[r2SCAN] ZnS in P3m1, (10-10) biaxial strain, ε = -2%: computed direct band gap = 2.776 eV [observed: unstrained ZnS (sphalerite, F-43m): band gap = 3.54 eV (298 K)]